Computed values

[r²SCAN] Ba2Mg3H10 in C2/m: NN Mg–H separation = 1.89 Å, NN Ba–H separation = 2.62 Å
[r²SCAN+rVV10] C12H22Se2Si2 in P-1: NN C–H separation = 1.08 Å, distance between nearest carbon atoms = 1.39 Å, NN Si–C separation = 1.86 Å, NN C–Se separation = 1.93 Å
[r²SCAN] LuAgS2 in I41/amd: NN Lu–S separation = 2.67 Å, NN Ag–S separation = 2.69 Å
[r²SCAN+rVV10] Te3Se in P4/mmm: NN Te–Se separation = 3.09 Å, distance between nearest tellurium atoms = 3.09 Å
[r²SCAN] K3TeO4F in P-43m: NN Te–O separation = 1.82 Å, NN K–O separation = 2.73 Å, NN K–F separation = 2.83 Å
[r²SCAN+rVV10] C16H13CuIN2P in P-1: NN H–C separation = 1.08 Å, NN N–C separation = 1.34 Å, distance between nearest carbon atoms = 1.38 Å, NN C–P separation = 1.82 Å, NN N–Cu separation = 2.02 Å, NN Cu–I separation = 2.58 Å
[r²SCAN] HfTiGe4 in Amm2: distance between nearest germanium atoms = 2.56 Å, NN Ti–Ge separation = 2.70 Å, NN Hf–Ge separation = 2.74 Å
[r²SCAN] Li4FeSbPo2O12 in P1: NN Fe–O separation = 1.92 Å, NN Li–O separation = 1.93 Å, NN Sb–O separation = 1.95 Å, NN Po–O separation = 1.99 Å
[r²SCAN] MgCrAu14 in P4/mmm: distance between nearest gold atoms = 2.88 Å, NN Cr–Au separation = 2.88 Å, NN Mg–Au separation = 2.88 Å
[r²SCAN] Ni3Rh7 in C2/m: NN Ni–Rh separation = 2.60 Å, distance between nearest rhodium atoms = 2.62 Å
[r²SCAN+rVV10] BaNi4Bi12 in Im-3: NN Ni–Bi separation = 2.68 Å, NN Ba–Bi separation = 3.61 Å
[r²SCAN] RbKC2 in Pnma: distance between nearest carbon atoms = 1.26 Å, NN K–C separation = 2.95 Å, NN Rb–C separation = 3.20 Å
[r²SCAN] SrEuH2Cl2 in P4mm: NN Eu–H separation = 2.45 Å, NN Sr–H separation = 2.48 Å, NN Eu–Cl separation = 3.05 Å, NN Sr–Cl separation = 3.06 Å
[r²SCAN+rVV10] InF in Pnma: NN In–F separation = 2.23 Å
[r²SCAN] LiBa3IrO6 in C2/c: NN Ir–O separation = 1.93 Å, NN Li–O separation = 2.17 Å, NN Ba–O separation = 2.61 Å
[r²SCAN] ZrRh2Pt8 in C2/m: NN Rh–Pt separation = 2.73 Å, distance between nearest platinum atoms = 2.74 Å, NN Zr–Pt separation = 2.78 Å